At the r2SCAN+rVV10//rev-vdW-DF2 level, MoHCp2Cl adsorbed on Mo(110) (remark: the same calculation in rev-vdW-DF2 missed its lab check; an adsorbate's ring lies on the surface, and has nearly left its metal; some starts fell apart, so it may be short-lived) shows a formation energy (against Mo(s), CH4(g), HCl(g) and H2(g)) of 6.63 eV.
At the HSE06 ΔSCF on r2SCAN geometries level, the Be(B)–H(i) complex in hexagonal BN (at the measured lattice, charge 0, atom: Be with 3 N at 1.53 to 1.65 Å, part of the defect) (remark: such values missed their lab check, which had only other elements) shows a core-level Be 1s binding-energy shift (relative to Be on B's site at charge -1) of 2.17 eV.
At the DD-PBE0 on HSE06 geometries level, the complex formed by silicon-site germanium and silicon-site vanadium in 4H-SiC (P63mc, #186) (4H polytype, charge 0, spin 1/2, on the hexagonal site of Si and the quasi-cubic site of Si, about Cs symmetry, nucleus: Si with 4 C at 1.86 to 1.89 Å, 3.09 Å from the atom with the most spin, mean of 2 alike) (remark: the isotropic part lacks core polarization) shows an isotropic ²⁹Si hyperfine coupling a of -26.0 MHz and an axial ²⁹Si hyperfine coupling b (A∥ = a + 2b) of -1.48 MHz.
According to rev-vdW-DF2 on r2SCAN+rVV10 geometries, the reaction Si-O + H2 → Si-H + H-O of one molecule with one Si-O bond in amorphous SiOₓ with x = 1.5 (modelled as Si44O66) (at one 1.6 Å bond picked as typical, with the attacked Si bonded to 4 O, and the leaving O to 2 Si at an angle of 156° to the bond) (remark: not checked against measurements; the glass is a bond-switching model) has an energy of the molecule beside the bond before it reacts (relative to the free gas and the empty glass) of 0.25 eV.
At the HISS level, a Mo(i) center in alpha-Al2O3 (net spin 2 μB at charge +4 and 3 μB at charge +3) (remark: the same atoms are lower as another defect; an unsure charge correction; such values missed their lab check) shows a relaxation energy (charge +4, from the geometry of charge +3) of 1.20 eV, a Huang Rhys factor (charge +4, from the geometry of charge +3) of 13, an effective phonon energy (charge +4, along the +4/+3 configuration coordinate) of 83 meV, a relaxation energy (charge +3, from the geometry of charge +4) of 1.24 eV, a Huang Rhys factor (charge +3, from the geometry of charge +4) of 14 and an effective phonon energy (charge +3, along the +4/+3 configuration coordinate) of 83 meV.
At the r2SCAN meta-GGA level, an O atom (bonded to 3 In and 1 Zn; 3.41 Å from the defect) at an O vacancy (charge 0; the missing O was bonded to 4 Zn; nearest metals Zn at 1.6 Å, Zn at 1.7 Å, Zn at 1.8 Å, Zn at 2.4 Å and Zn at 3.4 Å) in amorphous In-Zn-O with In:Zn = 1:2 (remark: such values missed their lab check; a learned potential made the glass) shows a quadrupole coupling C_Q of ¹⁷O of -1.75 MHz and a field-gradient asymmetry η of 0.78.
At the collision-limit rate theory on CCSD(T)//ωB97X-D3(BJ) level, the gas-phase proton-transfer reaction NbH3F2 + H2 → NbH4F + HF (remark: the same calculation in ωB97M-V missed its lab check on rates; no saddle was found, and the real rate may be far lower) shows a log10 of an upper bound on the rate constant in cm³ molecule⁻¹ s⁻¹ (100 °C, high-pressure limit) of -38.3, a log10 of an upper bound on the rate constant in cm³ molecule⁻¹ s⁻¹ (200 °C, high-pressure limit) of -31.7, a log10 of an upper bound on the rate constant in cm³ molecule⁻¹ s⁻¹ (300 °C, high-pressure limit) of -27.5 and a log10 of an upper bound on the rate constant in cm³ molecule⁻¹ s⁻¹ (400 °C, high-pressure limit) of -24.5.
At the r2SCAN+rVV10//rev-vdW-DF2 level, chlorine transfer to the surface (NbCl5* → NbCl4* + Cl*) on Si-terminated NbSi2(10-12) with an initial Si adatom density of 13.7 nm⁻² (1.53 nm² cell) (remark: the same calculation in rev-vdW-DF2 missed its lab check on clean surfaces' barriers; a ligand has nearly left the adsorbed molecule; the layer has a lower arrangement that the search missed; the surface itself rearranges) shows an activation barrier from the adsorbed reactant of 0.25 eV.
At the DFT (PBEsol) level, an isolated Sn adatom at the B-type step (triangular microfacet) on Pd(111) (remark: the same calculation in r2SCAN+rVV10 missed its lab check on metal adatoms; the program warned about an electronic state) shows an adsorption energy at the step's foot, from the free atom (negative if bound) of -6.058 eV.
At the r2SCAN meta-GGA level, the C(Si)–Hf(Si) complex in β-Si3N4 (charge -2, atom: N with 1 C at 1.31 Å, 1 Si at 1.74 Å and 1 Hf at 2.11 Å, 1.3 Å from the defect) shows a Bader charge of N (ground state) of -1.75 e and a change in the Bader charge of N (from the perfect crystal) of 0.56 e.
According to r2SCAN meta-GGA, an O atom (bonded to 4 In; 1.70 Å from the defect) at interstitial H (charge +1; as a hydroxyl; nearest metals Zn at 2.2 Å, In at 2.6 Å, In at 2.7 Å, In at 2.7 Å and In at 2.9 Å) in amorphous In-Zn-O with In:Zn = 1:1 (remark: such values missed their lab check; a learned potential made the glass; the sign means little, as η is near 1) has a quadrupole coupling C_Q of ¹⁷O of 1.47 MHz and a field-gradient asymmetry η of 0.92.
According to r2SCAN with HSE06 band edges, Li on Ta's site in Ta3N5 (Cmcm) (on the 4c site with 6 N neighbours at a mean 2.08 Å, with chemical potentials relative to the elements of -1.85 eV for Li and -1.68 eV for Ta) (remark: not checked against measurements) has a formation energy with Fermi level at valence band top (charge +2) of 3.08 eV, a formation energy with Fermi level at valence band top (charge +1) of 4.14 eV, a formation energy with Fermi level at valence band top (charge 0) of 5.80 eV, a formation energy with Fermi level at valence band top (charge -1) of 7.46 eV, a formation energy with Fermi level at valence band top (charge -4) of 10.61 eV and a formation energy with Fermi level in mid gap of 5.27 eV.
According to DFT (PBEsol), Co/ML-WSe2 (single adatom) at 3% biaxial tension (remark: the same calculation in r2SCAN+rVV10 missed its lab check on metal adatoms; the adatom is metastable, as it's lower once it enters or rearranges the surface) has an adsorption energy from the free atom (negative if bound) of -2.839 eV.
According to HSE06 hybrid DFT, a Pt(Ge) center in ordered GeSe0.25S0.75 (P-1, #2) (an ordered alloy, on the 2i site with 2 S + 1 Se neighbours at a mean 2.48 Å) (remark: spin-orbit coupling matters here, and is left out; less sure for a partly filled d or f shell; a charge may not be stable) has a transition level above valence band (+1/0) of 0.05 eV and a transition level below conduction band (+1/0) of 1.58 eV.
At the TASK level, C on O's site near the interface of amorphous SiO2 on amorphous InGaZnO4 (1.2 Å into the amorphous SiO2 from interface 1) (remark: one site in one model; includes a wider rearrangement of the stack; an unsure charge correction; its depth differs with its charge; the same calculation in HSE06 missed its lab check) shows a transition level above valence band of amorphous InGaZnO4 (+6/+4) of 0.40 eV.
According to PBE0-D3(BJ)//ωB97X-D3(BJ), the gas-phase dissociative electron attachment e⁻ + LaH(iPr)2 → LaH(iPr) + iPr⁻ (remark: not checked against measurements) has a thermochemical threshold energy at 0 K of 2.81 eV.
At the r2SCAN meta-GGA level, the Be(C)–Si(C) complex in diamond (C) (in its lowest form at each charge) (remark: the pair may not be bound) shows a lowest principal value of the elastic dipole (positive if it expands the crystal) (charge -2, Fermi level at the valence band top) of 34.0 eV, a middle principal value of the elastic dipole (positive if it expands the crystal) (charge -2, Fermi level at the valence band top) of 37.0 eV and a highest principal value of the elastic dipole (positive if it expands the crystal) (charge -2, Fermi level at the valence band top) of 37.0 eV.
According to r2SCAN meta-GGA, interstitial Li at the B core of the 30° Shockley partial in BAs (F-43m, #216) (Burgers vector 1/6⟨112⟩, line along ⟨110⟩, glide plane (111), core structure: glide set, with its core atoms paired along the line, one defect per 13.5 Å of line) has a distance from Li to its nearest atom (in the bulk, charge +1) of 2.12 Å and a Löwdin charge of Li (in the bulk, charge +1) of 0.77 e.
According to PBE0-D3(BJ) on r2SCAN+rVV10 geometries, the reaction La-O + H2 → La-H + H-O of one molecule with one La-O bond in a-La2Si2O7 (at one 2.36 Å bond picked for a low transition state and for a low product, with the attacked La bonded to 7 O, and the leaving O to 3 La at angles of 109° and 110° to the bond) (remark: a learned potential made the glass; the attacked bond doesn't fully break) has a computed gap of the cell at Γ (at the transition state) of 6.31 eV and a computed gap of the cell at Γ (in the product) of 5.88 eV.
At the r2SCAN meta-GGA level, an O atom (bonded to 1 In and 2 Ga; 3.38 Å from the defect) at interstitial H (charge +1; as a hydroxyl; nearest metals Ga at 2.4 Å, In at 2.6 Å, Ga at 3.1 Å, Ga at 3.2 Å and In at 3.2 Å) in amorphous In-Ga-O with In:Ga = 1:2 (remark: not checked against measurements; a learned potential made the glass; includes a lasting rearrangement of the glass; without the cell's charged background, about 0.2 eV higher per unit of positive charge; with the core hole its sign may differ) shows an initial-state O 1s binding-energy shift (relative to its element's mean in the defect-free film) of -0.01 eV and an initial-state O 1s binding-energy shift (relative to the same atom without the defect) of 0.08 eV.
According to optB88-vdW on rev-vdW-DF2 geometries, an ordered monolayer of the sulfonic acid C12H26O3S (R-SO3H → RSO3* + ½ H2, R = dodecyl) on bare (111)-oriented iridium surface (remark: this kind of calculation missed its lab check) has a packing density with the lowest energy per molecule (out of 3.93, 4.49 and 5.24) of 3.93 molecules/nm².
According to HSE06 on r2SCAN geometries, CdSe (P63mc, #186) (wurtzite structure, in shear on (0001) along [2-1-10], other stresses relaxed) (remark: on a coarse k-mesh that may miss the band edges) has a band gap (at r2SCAN's highest stress) of 1.09 eV.
At the transition-state theory on r2SCAN+rVV10 with PBEsol's prefactor level, an isolated Pd adatom at the B-type step (triangular microfacet) on Rh(111) (remark: this method missed its lab check on barriers; the slab's magnetism may be an artefact; the prefactor is assumed, and may be tenfold off) shows a rate per path of descending the step by exchange (25 °C) of 440 s⁻¹, a rate per path of descending the step by exchange (100 °C) of 37000 s⁻¹, a rate per path of descending the step by exchange (250 °C) of 5.9e+06 s⁻¹ and a rate per path of descending the step by exchange (400 °C) of 9.6e+07 s⁻¹.
At the DD-r2SCAN level, a vacancy of O next to interstitial H in HfZrO4 (Pc) (on the O site with 2 Hf + 1 Zr neighbours at a mean 2.11 Å, net spin 0 μB at charge +3 and 1 μB at charge +2) (remark: one charge is never the lowest (negative U); the pair isn't bound at some charges) shows a mass-weighted displacement ΔQ between the charge states (+3/+2) of 3.58 amu^½ Å and a largest displacement of an atom between the charge states (+3/+2) of 0.23 Å.
According to r2SCAN+rVV10, an unsupported 6-cation-layer HfO2 (001) slab cleaved from the monoclinic P21/c phase (2×1 cell, bare, doped with 1 Be for Hf and 1 O vacancy per 53 Å² cell, dopants in the middle layers) (remark: not checked against measurements; the doped film is only metastable) has a mean effective coordination number of Be of 2.9, a mean bond length of Be of 1.546 Å, a mean Bader charge of Be of 1.73 e, a shortest distance from Be to O vacancy of 2.76 Å and a mean change in the bond vectors far from the dopants of 0.05 Å.
According to r2SCAN+rVV10, a single Si adatom on Ag(100) has an energy change on exchange with a surface atom of 0.294 eV.
At the HSE06 ΔSCF on r2SCAN geometries level, a Ga atom (with a share of the trapped electrons; neighbours O at 1.85, 1.87 and 1.96 Å; nearest metal Zn at 2.64 Å; 1.7 Å from the defect) at an O vacancy (charge 0; the missing O was bonded to 2 Ga and 1 Zn; nearest metals Zn at 1.6 Å, Ga at 1.7 Å, Ga at 1.7 Å, Ga at 3.2 Å and Ga at 3.7 Å) in amorphous Ga-Zn oxide (Ga:Zn = 5:1) (remark: not checked against measurements; a learned potential made the glass) shows a core-level Ga 2p binding-energy shift (relative to its element's mean in the defect-free film) of 0.06 eV.
At the PBEsol on HSE06 geometries level, the C(Ge)–N(Ge) complex in diamond-cubic Ge (at the measured lattice, charge -2, spin 1/2, about C1 symmetry, nucleus: Ge with 4 Ge at 2.46 to 2.52 Å, 5.59 Å from the atom with the most spin) (remark: probably depends on the cell's size; the isotropic part lacks core polarization) shows an isotropic ⁷³Ge hyperfine coupling a of -9.93 MHz and an axial ⁷³Ge hyperfine coupling b (A∥ = a + 2b) of -1.27 MHz.
At the r2SCAN meta-GGA level, vacancy-mediated migration of platinum in Ru2Al3 (I4/mmm, #139) (starting from Pt on Al's site and a vacancy of Al, whose lowest pair has Pt moved to Ru's site) (remark: not checked against measurements; the host rearranges differently round the pair and the lone vacancy) shows a solute-vacancy binding energy (positive if they attract) of 0.82 eV.
At the DFT (PBEsol) level, a single Mn adatom on 1.5% biaxially tensile-strained Cu(111) (remark: the same calculation in r2SCAN+rVV10 missed its lab check on metal adatoms) shows an adsorption energy from the free atom (negative if bound) of -2.892 eV.
At the HSE06 ΔSCF on r2SCAN+rVV10 geometries level, a surface Cu atom (bonded to O, and to Zn of the adsorbate; 1.2 Å below the adsorbate-free surface's top heavy atom) beside reacted ZnEt2 (split into C2H5Zn (on Cu and O) and C2H5O (with O from the slab, with no bond to the surface)) on bare Cu2O(111) surface (coverage 0.81 per nm²) (remark: its lab check passed, but had no case like this; another termination may be more stable; the surface is metastable, as it has a lower form; includes a rearrangement of the slab; other products may be lower; less sure for a transition metal in a compound) shows a core-level Cu 2p3/2 binding-energy shift (relative to the substrate's own line) of 0.58 eV.
At the r2SCAN with a full core hole level, an O atom (neighbours In at 2.06 Å (which has 5 O), In at 2.12 Å (6 O), In at 2.17 Å (7 O)) in amorphous In-Ga-Zn-O (In:Ga:Zn = 3:1:1) (defect-free, quenched sample 7, 1 eV broadening, energy scale calibrated to ZnO's measured peak) (remark: such values missed their lab check; a learned potential made the glass) shows an onset of the O K-edge absorption (where the cross-section reaches 0.25 Mb) of 531.44 eV, a centroid of the O K-edge absorption (over 528 to 548 eV) of 538.36 eV, a peak energy of the O K-edge absorption (1st of 2 peaks) of 533.1 eV and a peak energy of the O K-edge absorption (2nd of 2 peaks) of 537.2 eV.